Computed values

| Formula | System | Method | Shortest bond length between an O atom of the adsorbate and an Ni atom of the surface [Å] | Shortest bond length between an C atom of the adsorbate and an Ni atom of the surface [Å] | Largest change in carbon-oxygen bond length on adsorption [Å] | Largest change in carbon-carbon bond length on adsorption [Å] | Largest change in carbon-hydrogen bond length on adsorption [Å] |
|---|---|---|---|---|---|---|---|
| CH3COOH(ads) on clean Ni(100) | molecular adsorption, coverage 1.04 nm⁻² | r2SCAN+rVV10 | 1.93 | 1.96 | 0.146 | 0.018 | 0.005 |